Simulation summary

Li2RhO2F (P-3m1), neutral F vacancy, 54-atom cell by HSE06 hybrid DFT → calculated widest gap near the Fermi level 3.016 eV, calculated gap between filled and empty levels 0.040 eV, net spin moment of the cell 1 μB, largest spin moment on one atom 0.103 μB